First-principles data

Formula & System & Method & Remark & Result \\
\hline
clean Mo(110) & reaction Hhfac → hfac* + H* (by O-H scission; Hhfac = hexafluoroacetylacetone (enol)), 1.12 nm² surface unit cell, gas-phase pressure of 10 Pa & transition-state theory on rev-vdW-DF2//r2SCAN+rVV10 & this method missed its lab check on sticking probabilities; a lower path may exist; with estimated vibrations & log10 of the net rate per site in s⁻¹, ignoring competing reactions (150 °C) 4.2; log10 of the net rate per site in s⁻¹, ignoring competing reactions (250 °C) 4.2; log10 of the net rate per site in s⁻¹, ignoring competing reactions (350 °C) 4.2; log10 of the net rate per site in s⁻¹, ignoring competing reactions (450 °C) 4.1 \\
amorphous Si3N4 film surface with NH2 and NH site densities of 4.3 and 4.3 nm⁻², respectively & reaction N-H* + MoCl5 → N-MoCl4* + HCl at a full inhibitor layer of benzotriazole (bound by benzotriazole + NH2* → C6H4N3* + NH3; 3.4 per nm²), 1.16 nm² surface unit cell, gas-phase pressure of 10 Pa & transition-state theory on r2SCAN+rVV10 & not checked against measurements; a higher saddle may lie on the way; an unconfirmed saddle; its edge-sharing tetrahedra may be unusually reactive; one patch of a glass that a learned potential made; other bonds change too; the by-product is still bonded; the slab has a lower form; with estimated vibrations & log10 of the net rate per site in s⁻¹, ignoring competing reactions (250 °C) -20.7; log10 of the net rate per site in s⁻¹, ignoring competing reactions (400 °C) -16.5; log10 of the net rate per site in s⁻¹, ignoring competing reactions (550 °C) -13.9 \\
methyl-terminated amorphous SiO2 with residual OH (2.8 Si-CH3 and 1.4 OH per nm²), a model of SiOCH & reaction O-H* + MoOCl4 → O-MoOCl3* + HCl, 1.45 nm² surface unit cell, gas-phase pressure of 10 Pa & transition-state theory on ωB97M-V//r2SCAN+rVV10 & r2SCAN+rVV10 missed its lab check on sticking probabilities; one patch of a glass that a learned potential made; the slab may have a lower form & log10 of the net rate per site in s⁻¹, ignoring competing reactions (150 °C) 0.0; log10 of the net rate per site in s⁻¹, ignoring competing reactions (250 °C) -0.2; log10 of the net rate per site in s⁻¹, ignoring competing reactions (350 °C) -0.3; log10 of the net rate per site in s⁻¹, ignoring competing reactions (450 °C) -0.3 \\
bare TiN(100) & reaction Mo(NtBu)2(NMe2)2 → Mo(NtBu)2(NMe2)* + NMe2* (Mo(NtBu)2(NMe2)2 = bis(tert-butylimido)bis(dimethylamido)molybdenum) at a full inhibitor layer of bis(dimethylamino)dimethylsilane (bound by SiMe2(NMe2)2 → SiC4H12N* + C2H6N*; 1.1 per nm²), 1.78 nm² cell, gas at 10 Pa & transition-state theory on optB88-vdW//r2SCAN+rVV10 & not checked against measurements; a product has no bond to the surface, and might desorb; the product can fall back, so it assumes a further step that takes 1 s; with estimated vibrations & log10 of the net rate per site in s⁻¹, ignoring competing reactions (150 °C) -15.6; log10 of the net rate per site in s⁻¹, ignoring competing reactions (250 °C) -16.3; log10 of the net rate per site in s⁻¹, ignoring competing reactions (350 °C) -16.7 \\
bare W(110) & reaction [C2H3O2]* + HfCp(OMe)3 → OMe* + [C2H3O2]Hf(C5H5)(OMe)2* (HfCp(OMe)3 = (cyclopentadienyl)trimethoxohafnium) at a full inhibitor layer of acetic acid (bound by AcOH → C2H3O2* + ½ H2; 7.4 per nm²), 1.48 nm² cell, gas at 10 Pa & transition-state theory on rev-vdW-DF2//r2SCAN+rVV10 & not checked against measurements; from a constrained structure, not a true saddle; the final products' energy is unknown; with estimated vibrations & log10 of the net rate per site in s⁻¹, ignoring competing reactions (150 °C) -65.4; log10 of the net rate per site in s⁻¹, ignoring competing reactions (250 °C) -54.3; log10 of the net rate per site in s⁻¹, ignoring competing reactions (350 °C) -46.8 \\
clean Ru(0001) & reaction Ru(tmm)(CO)3 → C7H5O3Ru* + H* (by C-H scission; Ru(tmm)(CO)3 = tricarbonyl(trimethylenemethane)ruthenium) at a full inhibitor layer of acetylacetone (enol) (bound by Hacac → C5H7O2* + ½ H2; 2.5 per nm²), 1.57 nm² surface unit cell, gas-phase pressure of 10 Pa & transition-state theory on r2SCAN+rVV10 & not checked against measurements; assumes that the H is carried off; with estimated vibrations & log10 of the net rate per site in s⁻¹, ignoring competing reactions (150 °C) -15.1; log10 of the net rate per site in s⁻¹, ignoring competing reactions (250 °C) -12.5; log10 of the net rate per site in s⁻¹, ignoring competing reactions (350 °C) -10.6 \\
a-Al2O3 with a surface OH coverage of 7.2 per nm² & reaction C5H10F3OSi* + H* → C5H11F3OSi at a full inhibitor layer of (dimethylamino)dimethyl(3,3,3-trifluoropropyl)silane (bound by SiMe2(C2H4CF3)(NMe2) + H* → SiC5H10F3* + C2H7N; 1.8 per nm²), A = 1.11 nm² per cell & transition-state theory on ωB97M-V//r2SCAN+rVV10 & r2SCAN+rVV10 missed its lab check on layers' densities and losses; one patch of a glass that a learned potential made; the slab has a lower form & log10 of the net rate per site in s⁻¹, ignoring competing reactions (150 °C) -10.8; log10 of the net rate per site in s⁻¹, ignoring competing reactions (250 °C) -5.1; log10 of the net rate per site in s⁻¹, ignoring competing reactions (350 °C) -1.2; log10 of the net rate per site in s⁻¹, ignoring competing reactions (450 °C) 1.6 \\
bare TiSi2(001) in the C54 phase & reaction Ru(tmm)(CO)3 → Ru(tmm)(CO)2* + CO* (Ru(tmm)(CO)3 = tricarbonyl(trimethylenemethane)ruthenium) at a full inhibitor layer of butanethiol (bound by BuSH → C4H9S* + H*; 5.1 per nm²), 1.57 nm² surface unit cell, gas-phase pressure of 10 Pa & transition-state theory on optB88-vdW//r2SCAN+rVV10 & not checked against measurements; a surface atom is drawn up, over an unknown barrier; from a constrained structure, not a true saddle; other bonds change too; the final products' energy is unknown; the slab has a lower form; with estimated vibrations & log10 of the net rate per site in s⁻¹, ignoring competing reactions (150 °C) -40.6; log10 of the net rate per site in s⁻¹, ignoring competing reactions (250 °C) -33.3; log10 of the net rate per site in s⁻¹, ignoring competing reactions (350 °C) -28.3 \\
a-Ta2O5 with a surface OH coverage of 4.7 per nm² & reaction [C2H5O]* + HfCl4 → Cl* + [C2H5O]HfCl3 at a full inhibitor layer of ethanol (bound by EtOH + OH* → C2H5O* + H2O; 4.7 per nm²), 1.27 nm² surface unit cell, gas-phase pressure of 10 Pa & transition-state theory on ωB97M-V//r2SCAN+rVV10 & not checked against measurements; from a constrained structure, not a true saddle; in the adsorbed product the ligand only bridges to the surface; one patch of a glass that a learned potential made; the products lie above the transition state; the slab has a lower form; the top may be a constrained point on the way into the layer; with estimated vibrations & log10 of the net rate per site in s⁻¹, ignoring competing reactions (150 °C) 2.9; log10 of the net rate per site in s⁻¹, ignoring competing reactions (250 °C) 2.3; log10 of the net rate per site in s⁻¹, ignoring competing reactions (350 °C) 1.8 \\
model native oxide of Cu: Cu2O(100), bridging OH coverage 5.6 per nm² & reaction HfCp(OMe)3 → Hf(C5H5)(OMe)2* + OMe* (with one of the surface's OH pulled off it and onto the Hf, so that the unit has no bond to the surface; HfCp(OMe)3 = (cyclopentadienyl)trimethoxohafnium), 1.43 nm² surface unit cell, gas-phase pressure of 10 Pa & transition-state theory on HSE06-D3(BJ)//r2SCAN+rVV10 & r2SCAN+rVV10 missed its lab check on sticking probabilities; a product has no bond to the surface, and might desorb; the product can fall back, so it assumes a further step that takes 1 s; with estimated vibrations & log10 of the net rate per site in s⁻¹, ignoring competing reactions (150 °C) -2.2; log10 of the net rate per site in s⁻¹, ignoring competing reactions (250 °C) -5.1; log10 of the net rate per site in s⁻¹, ignoring competing reactions (350 °C) -7.1; log10 of the net rate per site in s⁻¹, ignoring competing reactions (450 °C) -8.5 \\
a-Si2N2O with NH2, OH and NH surface densities of 1.7, 3.4 and 3.4 nm⁻² & reaction O-H* + Hf(NEtMe)4 → O-Hf(NEtMe)3* + HNEtMe (Hf(NEtMe)4 = tetrakis(ethylmethylamido)hafnium), 1.18 nm² surface unit cell, gas-phase pressure of 10 Pa & transition-state theory on ωB97M-V//r2SCAN+rVV10 & r2SCAN+rVV10 missed its lab check on sticking probabilities; an upper limit; crowded by its periodic images; its edge-sharing tetrahedra may be unusually reactive; no saddle was found; one patch of a glass that a learned potential made; the slab has a lower form & log10 of the net rate per site in s⁻¹, ignoring competing reactions (150 °C) 4.1; log10 of the net rate per site in s⁻¹, ignoring competing reactions (250 °C) 4.1; log10 of the net rate per site in s⁻¹, ignoring competing reactions (350 °C) 4.0; log10 of the net rate per site in s⁻¹, ignoring competing reactions (450 °C) 4.0 \\
disordered RuO2/Ru(0001) with 3.8 OH nm⁻², a stand-in for ruthenium's native oxide & reaction AcOH → OAc* + H* (by O-H scission; AcOH = acetic acid), 1.57 nm² surface unit cell, gas-phase pressure of 10 Pa & transition-state theory on rev-vdW-DF2//r2SCAN+rVV10 & this method missed its lab check on sticking probabilities; a lower path may exist; its electronic state is in doubt; one patch of a glass that a learned potential made; the product can fall back, so it assumes a further step that takes 1 s; the saddle may be that of another motion; with estimated vibrations & log10 of the net rate per site in s⁻¹, ignoring competing reactions (150 °C) 0.2; log10 of the net rate per site in s⁻¹, ignoring competing reactions (250 °C) -2.0; log10 of the net rate per site in s⁻¹, ignoring competing reactions (350 °C) -3.9; log10 of the net rate per site in s⁻¹, ignoring competing reactions (450 °C) -5.2 \\
clean Pt(111) & reaction RuCp2 → C10H9Ru* + H* (by C-H scission; RuCp2 = bis(cyclopentadienyl)ruthenium), 1.07 nm² surface unit cell, gas-phase pressure of 10 Pa & transition-state theory on rev-vdW-DF2//r2SCAN+rVV10 & this method missed its lab check on sticking probabilities; a higher saddle may lie on the way; assumes that the H is carried off; crowded by its periodic images; its electronic state is in doubt; the adsorbed molecule has a nearly broken bond; with estimated vibrations & log10 of the net rate per site in s⁻¹, ignoring competing reactions (150 °C) 3.5; log10 of the net rate per site in s⁻¹, ignoring competing reactions (250 °C) 4.2; log10 of the net rate per site in s⁻¹, ignoring competing reactions (350 °C) 4.1; log10 of the net rate per site in s⁻¹, ignoring competing reactions (450 °C) 4.1 \\
bare Cu(111) & reaction Ru(tmm)(CO)3 → Ru(tmm)(CO)2* + CO* (Ru(tmm)(CO)3 = tricarbonyl(trimethylenemethane)ruthenium) at a full inhibitor layer of butylphosphonic acid (bound by BuPO3H2 → PC4H10O3* + ½ H2; 5.4 per nm²), 1.48 nm² cell, gas at 10 Pa & transition-state theory on r2SCAN+rVV10 & not checked against measurements; a higher saddle may lie on the way; a product has no bond to the surface, and might desorb; a surface atom is drawn up, over an unknown barrier; an unconfirmed saddle; the inhibitors move aside, over an unknown barrier; the product can fall back, so it assumes a further step that takes 1 s; with estimated vibrations & log10 of the net rate per site in s⁻¹, ignoring competing reactions (150 °C) -42.4; log10 of the net rate per site in s⁻¹, ignoring competing reactions (250 °C) -36.8; log10 of the net rate per site in s⁻¹, ignoring competing reactions (350 °C) -33.0 \\
a-TiO2 with a surface OH coverage of 4.1 per nm² & reaction O-[C4H12NSi]* + Ti(NMe2)4 → O-Ti(NMe2)3* + [C4H12NSi]NMe2* (Ti(NMe2)4 = tetrakis(dimethylamido)titanium) at a full inhibitor layer of bis(dimethylamino)dimethylsilane (bound by SiMe2(NMe2)2 + H* → SiC4H12N* + C2H7N; 2.0 per nm²), less one molecule per cell,, 1.46 nm² surface unit cell, gas-phase pressure of 10 Pa & transition-state theory on rev-vdW-DF2//r2SCAN+rVV10 & not checked against measurements; from a constrained structure, not a true saddle; one patch of a glass that a learned potential made; the product can fall back, so it assumes a further step that takes 1 s; the true top may be higher; with estimated vibrations & log10 of the net rate per site in s⁻¹, ignoring competing reactions (150 °C) -16.6; log10 of the net rate per site in s⁻¹, ignoring competing reactions (250 °C) -14.9; log10 of the net rate per site in s⁻¹, ignoring competing reactions (350 °C) -15.0 \\
hydroxylated monoclinic ZrO2(-111), with 4.5 bridging OH per nm² & reaction RuCpEt(CO)2 → Ru(C5H5)(CO)2* + Et* (RuCpEt(CO)2 = dicarbonyl(cyclopentadienyl)(ethyl)ruthenium), 1.33 nm² cell, gas at 10 Pa & transition-state theory on r2SCAN+rVV10 & this method missed its lab check on sticking probabilities; a higher saddle may lie on the way; a lower path may exist; the product can fall back, so it assumes a further step that takes 1 s; the saddle covers only part of the step; with estimated vibrations & log10 of the net rate per site in s⁻¹, ignoring competing reactions (150 °C) -17.3; log10 of the net rate per site in s⁻¹, ignoring competing reactions (250 °C) -16.7; log10 of the net rate per site in s⁻¹, ignoring competing reactions (350 °C) -16.3; log10 of the net rate per site in s⁻¹, ignoring competing reactions (450 °C) -16.0 \\
H/Ge(100)-(2×1) at one H per dimer atom & reaction Ge-H* + GeH4 → Ge-GeH3* + H2, 1.28 nm² surface unit cell, gas-phase pressure of 10 Pa & transition-state theory on rev-vdW-DF2//r2SCAN+rVV10 & this method missed its lab check on sticking probabilities; other bonds change too & log10 of the net rate per site in s⁻¹, ignoring competing reactions (150 °C) -14.6; log10 of the net rate per site in s⁻¹, ignoring competing reactions (250 °C) -11.4; log10 of the net rate per site in s⁻¹, ignoring competing reactions (350 °C) -9.2; log10 of the net rate per site in s⁻¹, ignoring competing reactions (450 °C) -7.6 \\
Cl/Si(100)-(2×1) at one Cl per dimer atom & reaction Cl* + PH3 → PH2* + HCl, 1.18 nm² surface unit cell, gas-phase pressure of 10 Pa & transition-state theory on r2SCAN+rVV10 & this method missed its lab check on sticking probabilities & log10 of the net rate per site in s⁻¹, ignoring competing reactions (150 °C) -8.5; log10 of the net rate per site in s⁻¹, ignoring competing reactions (250 °C) -6.7; log10 of the net rate per site in s⁻¹, ignoring competing reactions (350 °C) -5.4; log10 of the net rate per site in s⁻¹, ignoring competing reactions (450 °C) -4.5 \\